Calculated properties

Q: What does transition-state theory on optB88-vdW//r2SCAN+rVV10 give for the reaction O-H* + HfI4 → O-HfI3* + HI at a full inhibitor layer of (dimethylamino)trimethylsilane (bound by SiMe3(NMe2) + H* → SiC3H9* + C2H7N; 2.5 per nm²), less one molecule per cell, on OH-terminated amorphous HfO2 (6.7 OH nm⁻²) (surface cell area 1.19 nm², p = 10 Pa) (remark: not checked against measurements; a higher saddle may lie on the way; a lower path may exist; from a constrained structure, not a true saddle; one patch of a glass that a learned potential made; the rate leaves out the wait in a deeper state, so may be far too fast; the top may be a constrained point on the way into the layer; with estimated vibrations)?
A: The Arrhenius activation energy referenced to the adsorbed state at 250 °C is 0.78 eV and the log k (base 10, k in s⁻¹) for the surface reaction from the adsorbed state at 250 °C is 5.3.

Q: What does transition-state theory on r2SCAN+rVV10 give for the reaction O-H* + Co(iPr-amd)2 → O-Co(iPr-amd)* + HiPr-amd (Co(iPr-amd)2 = bis(N,N'-diisopropylacetamidinato)cobalt) at a full inhibitor layer of (dimethylamino)trimethylsilane (bound by SiMe3(NMe2) + H* → SiC3H9* + C2H7N; 0.7 per nm²) on methyl-terminated amorphous SiO2 with residual OH (2.8 Si-CH3 and 1.4 OH per nm²), a model of SiOCH (surface cell area 1.45 nm², p = 10 Pa) (remark: not checked against measurements; from a constrained structure, not a true saddle; one patch of a glass that a learned potential made; the slab may have a lower form; with estimated vibrations)?
A: The Arrhenius activation energy referenced to the adsorbed state at 250 °C is 0.33 eV, the log10 of the attempt frequency for reaction from the adsorbed state in s⁻¹ at 250 °C is 11.5, the log k (base 10, k in s⁻¹) for the surface reaction from the adsorbed state at 250 °C is 8.3 and the base-10 logarithm of the reactive sticking coefficient, 250 °C is -6.1.

Q: What does transition-state theory on r2SCAN+rVV10 give for the reaction [C4H10O3P]* + Mo(CO)6 → [C4H10O3P]Mo(CO)5* + CO at a full inhibitor layer of butylphosphonic acid (bound by BuPO3H2 → PC4H10O3* + ½ H2; 5.6 per nm²), less one molecule per cell, on bare TiN(100) surface (surface cell area 1.78 nm², p = 10 Pa) (remark: not checked against measurements; from a constrained structure, not a true saddle; its electronic state is in doubt; with estimated vibrations)?
A: The Arrhenius activation energy referenced to the adsorbed state at 250 °C is 3.76 eV, the log10 of the attempt frequency for reaction from the adsorbed state in s⁻¹ at 250 °C is 10.6 and the log k (base 10, k in s⁻¹) for the surface reaction from the adsorbed state at 250 °C is -25.6.

Task: estimate the transition-state theory on rev-vdW-DF2//r2SCAN+rVV10 result for the reaction [C8H17S]* + MoCl5 → Cl* + [C8H17S]MoCl4 at a full inhibitor layer of 1-octanethiol (bound by OctSH → C8H17S* + ½ H2; 6.1 per nm²) on pristine W(110) (surface cell area 1.48 nm², p = 10 Pa) (remark: not checked against measurements; a higher saddle may lie on the way; from a constrained structure, not a true saddle; the adsorbed precursor is ionized, so this holds only at about one per cell; the top may be a constrained point on the way into the layer; with estimated vibrations).
Answer: Arrhenius activation energy referenced to the adsorbed state at 400 °C 3.22 eV and log k (base 10, k in s⁻¹) for the surface reaction from the adsorbed state at 400 °C -12.7